Calculated properties

According to optB88-vdW//r²SCAN+rVV10, the reaction HfCp2Me2 → C12H15Hf* + H* (by C-H scission; HfCp2Me2 = bis(cyclopentadienyl)dimethylhafnium) at a full inhibitor layer of bis(dimethylamino)dimethylsilane (bound by SiMe2(NMe2)2 → SiC6H17N2* + ½ H2; 1.9 per nm²) on bare Ru(0001) (1.57 nm² cell) (remark: not checked against measurements; an unconfirmed saddle; the inhibitors move aside, over an unknown barrier) has a transition-state energy relative to the separated reactants of 1.13 eV, an ETS − EIS, with the adsorbed state as initial state (IS) of 1.94 eV and a transition-state energy difference between the inhibited and uninhibited surfaces (inhibited − uninhibited, each at its best site) of 2.09 eV.
At the HSE06-D3(BJ)//r²SCAN+rVV10 level, the reaction Ru(tmm)(CO)3 → Ru(tmm)(CO)2* + CO (Ru(tmm)(CO)3 = tricarbonyl(trimethylenemethane)ruthenium) at a full inhibitor layer of butanethiol (bound by BuSH + OH* → C4H9S* + H2O; 5.8 per nm²) on hexagonal La2O3(0001) surface with a hydroxyl density of 10.0 OH/nm² (A = 1.20 nm² per cell) (remark: not checked against measurements; from a constrained structure, not a true saddle; the slab has a lower form; the surface has many forms, and lower ones may exist) shows a transition-state energy relative to the separated reactants of 7.96 eV, an ETS − EIS, with the adsorbed state as initial state (IS) of 8.28 eV and a transition-state energy difference between the inhibited and uninhibited surfaces (inhibited − uninhibited, each at its best site) of 7.30 eV.
According to HSE06-D3(BJ)//r²SCAN+rVV10, the reaction Mo(NMe2)3* + H2 → MoH(NMe2)2* + HNMe2 on β-Si3N4(0001) with 6.0 OH and 6.0 NH per nm², carrying the product of O-H* + Mo(NMe2)4 → O-Mo(NMe2)3* + HNMe2 (A = 1.50 nm² per cell) (remark: not checked against measurements; the precursor's own reaction is doubtful; the slab has a lower form) has a transition-state energy relative to the separated reactants of 1.14 eV, an E(adsorbed products) − E(separated reactants) of 0.21 eV, a ΔE, separated reactants → separated products of 0.73 eV and a desorption energy of the gaseous by-product of 0.52 eV.
At the r²SCAN+rVV10 level, the reaction [C2H5O]* + Hf(NMe2)4 → NMe2* + [C2H5O]Hf(NMe2)3 (Hf(NMe2)4 = tetrakis(dimethylamido)hafnium) at a full inhibitor layer of ethanol (bound by EtOH + OH* → C2H5O* + H2O; 5.7 per nm²) on wurtzite CoO(0001) with 5.7 bridging OH per nm² (a model of native cobalt oxide) (A = 1.40 nm² per cell) (remark: not checked against measurements; an unconfirmed saddle) shows a transition-state energy relative to the separated reactants of 1.32 eV and an ETS − EIS, with the adsorbed state as initial state (IS) of 1.98 eV.